ωB97M-V/SMD//B3LYP-D4 with no outer waters predicts that [WO2(C2H2O3)(OH)2]²⁻ dissolved in water (distorted octahedral, singlet, ligand bound by 1 alcohol O and 1 carboxyl O; ligand, in any protonation state: glycolate) has an IAO charge on W of 2.04 e, an intrinsic atomic orbital charge on the glycolate ligand of -1.37 e, an average OH ligand charge (IAO) of -0.52 e, an average net charge per oxo ligand from IAO population analysis of -0.81 e and a charge of the most positive hydrogen atom in the intrinsic atomic orbital basis of 0.388 e.